Simulation summary

Calculations on V_O in a-Ga-Zn-O (Ga:Zn = 1:1) (162-atom sample no. 6) with DD-PBE0 (remark: a learned potential made the glass; not checked against measurements) yield a long-range migration barrier from the deepest site (charge +2) of 1.64 eV.
Calculations on interstitial H in amorphous In-Zn oxide (In:Zn = 2:1) (168-atom sample no. 5) with HISS (remark: a learned potential made the glass; the activation energy is too high, to judge by measurements) yield a long-range migration barrier from the deepest site (charge +1) of 1.46 eV.
With DFT-HSE06, we obtain for H interstitial in 1:3:2 (In:Ga:Zn) amorphous In-Ga-Zn oxide (168-atom sample no. 5) (remark: a learned potential made the glass; the activation energy is too high, to judge by measurements) a long-range migration barrier from the deepest site (charge +1) of 1.49 eV.
With DFT-HSE06, we obtain for missing oxygen atom in amorphous In-Ga-Zn oxide with In, Ga and Zn in the atomic ratio 1:4:1 (174-atom sample no. 5) (remark: a learned potential made the glass; not checked against measurements) a long-range migration barrier from the deepest site (charge +2) of 1.59 eV.
With DFT-r2SCAN, we obtain for an O vacancy in amorphous InGaZnO4 of low density (4.75 g/cm³) (168-atom sample no. 4) (remark: a learned potential made the glass; not checked against measurements; corrected for the glass's own relaxation) a long-range migration barrier from the deepest site (charge +2) of 1.37 eV.
With DFT-r2SCAN, we obtain for an O vacancy in amorphous In-Ga-Zn oxide (In:Ga:Zn = 3:1:2) (168-atom sample no. 6) (remark: a learned potential made the glass; not checked against measurements; corrected for the glass's own relaxation; a lower path may be missing) a long-range migration barrier from the deepest site (charge +2) of 1.39 eV.
Calculations on H interstitial in 3:2:1 (In:Ga:Zn) amorphous In-Ga-Zn oxide (174-atom sample no. 4) with DFT-r2SCAN (remark: a learned potential made the glass; the activation energy is too high, to judge by measurements) yield a long-range migration barrier from the deepest site (charge +1) of 1.19 eV.
Calculations on H interstitial in 1:1:2 (In:Ga:Zn) amorphous In-Ga-Zn oxide (mean over samples) with DFT-r2SCAN (remark: a learned potential made the glass; the activation energy is too high, to judge by measurements) yield a long-range migration barrier from the deepest site (charge +1) of 1.21 eV.
Calculations on H interstitial in 1:3:6 (In:Ga:Zn) amorphous In-Ga-Zn oxide (154-atom sample no. 1) with DD-PBE0 (remark: a learned potential made the glass; the activation energy is too high, to judge by measurements) yield a long-range migration barrier from the deepest site (charge +1) of 1.39 eV.
With HSE06 (relaxed in HSE06), we obtain for V_O in a-Ga-Zn-O (Ga:Zn = 5:1) (174-atom sample no. 1) (remark: a learned potential made the glass; not checked against measurements; corrected for the glass's own relaxation; a lower path may be missing) a long-range migration barrier from the deepest site (charge +2) of 1.96 eV.
With HSE06 (relaxed in HSE06), we obtain for an O vacancy in amorphous In-Ga oxide (In:Ga = 3:1) (180-atom sample no. 4) (remark: a learned potential made the glass; not checked against measurements; the highest saddle's energy is only estimated; corrected for the glass's own relaxation; a lower path may be missing) a long-range migration barrier from the deepest site (charge +2) of 1.09 eV.
With DD-PBE0, we obtain for H interstitial in 1:2:1 (In:Ga:Zn) amorphous In-Ga-Zn oxide (171-atom sample no. 3) (remark: a learned potential made the glass; the activation energy is too high, to judge by measurements) a long-range migration barrier from the deepest site (charge +1) of 1.43 eV.
Calculations on interstitial H in amorphous In-Ga-Zn oxide (In:Ga:Zn = 3:1:1) (168-atom sample no. 8) with HSE06 (relaxed in HSE06) (remark: a learned potential made the glass; the activation energy is too high, to judge by measurements) yield a long-range migration barrier from the deepest site (charge +1) of 1.58 eV.
With DD-PBE0, we obtain for H interstitial in 2:1:1 (In:Ga:Zn) amorphous In-Ga-Zn oxide (171-atom sample no. 1) (remark: a learned potential made the glass; the activation energy is too high, to judge by measurements) a long-range migration barrier from the deepest site (charge +1) of 1.22 eV.
Calculations on an O vacancy in amorphous Ga2O3 (180-atom sample no. 3) with DFT-r2SCAN (remark: a learned potential made the glass; not checked against measurements) yield a long-range migration barrier from the deepest site (charge +2) of 1.50 eV.
Calculations on H interstitial in 2:1:2 (In:Ga:Zn) amorphous In-Ga-Zn oxide (161-atom sample no. 7) with DFT-r2SCAN (remark: a learned potential made the glass; the activation energy is too high, to judge by measurements) yield a long-range migration barrier from the deepest site (charge +1) of 1.30 eV.
With DD-PBE0, we obtain for interstitial hydrogen in amorphous indium zinc oxide (In:Zn = 1:3) (153-atom sample no. 7) (remark: a learned potential made the glass; the activation energy is too high, to judge by measurements) a long-range migration barrier from the deepest site (charge +1) of 1.41 eV.
With DD-PBE0, we obtain for interstitial hydrogen in amorphous gallium zinc oxide (Ga:Zn = 1:2) (156-atom sample no. 5) (remark: a learned potential made the glass; the activation energy is too high, to judge by measurements) a long-range migration barrier from the deepest site (charge +1) of 1.45 eV.
Calculations on V_O in a-In-Zn-O (In:Zn = 5:1) (mean over samples) with HISS (remark: a learned potential made the glass; not checked against measurements) yield a long-range migration barrier from the deepest site (charge +2) of 1.35 eV.
Calculations on interstitial H in amorphous In-Ga-Zn oxide (In:Ga:Zn = 4:1:1) (mean over samples) with HISS (remark: a learned potential made the glass; the activation energy is too high, to judge by measurements) yield a long-range migration barrier from the deepest site (charge +1) of 1.58 eV.
Calculations on interstitial H in amorphous In-Ga oxide (In:Ga = 2:1) (180-atom sample no. 7) with DFT-r2SCAN (remark: a learned potential made the glass; the activation energy is too high, to judge by measurements) yield a long-range migration barrier from the deepest site (charge +1) of 1.39 eV.
With DFT-r2SCAN, we obtain for an O vacancy in amorphous In-Ga-Zn oxide (In:Ga:Zn = 2:3:1) (174-atom sample no. 7) (remark: a learned potential made the glass; not checked against measurements; a lower path may be missing) a long-range migration barrier from the deepest site (charge +2) of 1.58 eV.
With HISS, we obtain for oxygen vacancy point defect in non-crystalline In2O3 (180-atom sample no. 7) (remark: a learned potential made the glass; not checked against measurements; the highest saddle's energy is only estimated; corrected for the glass's own relaxation) a long-range migration barrier from the deepest site (charge +2) of 1.61 eV.
Calculations on interstitial hydrogen in amorphous indium tin oxide (In:Sn = 9:1) (153-atom sample no. 5) with DFT-HSE06 (remark: a learned potential made the glass; the activation energy is too high, to judge by measurements) yield a long-range migration barrier from the deepest site (charge +1) of 1.07 eV.